Calculated properties

Within r²SCAN+rVV10, rock-salt MgO(100) covered by cubic Pd13Te3(100) is found to have a shortest nearest-neighbor distance across the interface of 2.47 angstrom and an interfacial dipole energy of 1.25 eV.
cubic BaZrO3(110) covered by orthorhombic Pd3S(001) was studied in r²SCAN+rVV10, where its shortest nearest-neighbor distance across the interface equals 2.17 angstrom and its interfacial dipole energy equals 0.770 eV.